[WC] monoclinic InAuAs2 (C2/m, monoclinic), +1.6% (001) biaxial strain: density of states N(E) averaged over approximately EF ± 0.2 eV = 0.253 states/eV per atom, Fermi velocity averaged over the Fermi surface = 8.700 10⁵ m/s
[HISS] monoclinic Hf2ReS3Se3 (Cm, monoclinic): density of states N(E) averaged over approximately EF ± 0.2 eV = 0.100 states/eV per atom
[r2SCAN] L12 Fe3Ga (Pm-3m), spins 120° order: density of states N(E) averaged over approximately EF ± 0.2 eV = 0.959 states/eV per atom, Fermi velocity averaged over the Fermi surface = 1.501 10⁵ m/s, maximum atom-resolved spin moment = 2.532 Bohr magnetons, total energy with respect to the ferromagnetically initialised state = 352.2 meV per Fe atom; vs expt.: Fe3Ga (Fm-3m): ordered moment = 2.18 μB (for Fe, 298 K, site D)
[r2SCAN] hexagonal MnMoP2 (P6_3/mmc, hexagonal): density of states N(E) averaged over approximately EF ± 0.2 eV = 0.450 states/eV per atom, Hill-averaged shear modulus GH = 111.4 GPa, Hill-averaged Young's modulus = 267.9 GPa, second-order elastic constant C11 = 247.1 GPa, second-order elastic constant C12 = 57.84 GPa, second-order elastic constant C13 = 119.2 GPa
[PBEsol] tetragonal ScTaRuIn (P4mm, tetragonal), constrained to the ScZrRuIn lattice: density of states N(E) averaged over approximately EF ± 0.2 eV = 1.032 states/eV per atom, Fermi velocity averaged over the Fermi surface = 2.171 10⁵ m/s
[BEEF-vdW] Hf2TeSe (P-6m2): density of states N(E) averaged over approximately EF ± 0.2 eV = 0.326 states/eV per atom, Fermi velocity averaged over the Fermi surface = 4.148 10⁵ m/s
[PBEsol+SOC] CaScPd2As2 (P-3m1), on the lattice of CaLaPd2As2: density of states N(E) averaged over approximately EF ± 0.2 eV = 0.561 states/eV per atom
[PBEsol] tetragonal TiAu2 (I4/mmm, tetragonal), -0.75% (110) biaxial strain: density of states N(E) averaged over approximately EF ± 0.2 eV = 0.611 states/eV per atom, Fermi velocity averaged over the Fermi surface = 2.009 10⁵ m/s, spin polarization around the Fermi energy = 31.35 %, maximum atom-resolved spin moment = 0.195 Bohr magnetons, average of the two in-plane principal stresses (tension taken as positive) = -3.043 GPa
[TM] MoTiSSe3 (Pm), on the lattice of HfTiSSe3: density of states N(E) averaged over approximately EF ± 0.2 eV = 0.562 states/eV per atom, spin polarization around the Fermi energy = 45.22 %, maximum atom-resolved spin moment = 1.314 Bohr magnetons
[PBEsol] orthorhombic MnCoBi3 (Cmmm, orthorhombic), applied [001]–[010] shear of +1.8%: density of states N(E) averaged over approximately EF ± 0.2 eV = 0.601 states/eV per atom, spin polarization around the Fermi energy = -6.88 %, maximum atom-resolved spin moment = 3.659 Bohr magnetons, strain energy per atom = 0.155 meV per atom, shearing stress = 0.112 GPa
[HSE06+D3(BJ)] orthorhombic GaAlNBi (Pmn2_1, orthorhombic), +2.4% (010) biaxial strain: density of states N(E) averaged over approximately EF ± 0.2 eV = 0.261 states/eV per atom
[LDA] monoclinic FeV2TeS5 (Cm, monoclinic), constrained to the FeNb2TeS5 lattice: density of states N(E) averaged over approximately EF ± 0.2 eV = 0.649 states/eV per atom, spin polarization around the Fermi energy = -64.85 %, maximum atom-resolved spin moment = 2.301 Bohr magnetons